DFT results

With TM, we obtain for W3Ga (Pm-3n) a V/N of 15.3 Å3/atom.

Calculations on Cs5H4F (C2/m) with PBEsol (remark: without LO-TO splitting) yield a top zone-centre optical mode of 662 cm⁻¹.

With PBEsol, we obtain for NiAs-type MgSe (P63/mmc) (+1.5% biaxial strain in the (0001) plane, other dimensions held) a strain energy per atom of 4.309 meV per atom and an average in-plane normal stress (+ tensile, − compressive) of 2.265 GPa.

Calculations on SiCl3 (R-3) (at 2 GPa) with r2SCAN+D3(BJ) yield a min. optical phonon freq. at Γ (imag. as negative) of 51.01 cm⁻¹.

Calculations on YCuSSe (P3m1, #156) with r2SCAN yield a mass density of 5.014 g/cc, a nearest-neighbor distance averaged over all atoms of 2.427 angstrom, a lattice parameter along the a axis of 4.033 angstrom, a c-axis lattice parameter of 6.195 angstrom and an average distance from the Y site to its 6 nearest neighbors of 2.811 angstrom.

Calculations on ScAgGa (P6̄m2, #187) with PBEsol yield a C13 of 56.91 GPa, a C33 of 118.9 GPa, a C44 of 45.57 GPa, a directionally averaged bare plasma frequency of 5.159 eV, an in-plane Drude plasma frequency of 4.123 eV and an unscreened plasma frequency along c of 6.772 eV.

With AM05, we obtain for Sr₂Sc₃InO₈ (Cm, #8) (ε_biax = +2.25% in the (100) plane) a calculated electronic band gap of 3.03 eV.

With SevenNet-0 (machine-learned potential), we obtain for MgHgO2 (R-3m) a min. optical phonon freq. at Γ (imag. as negative) of 112.3 cm⁻¹.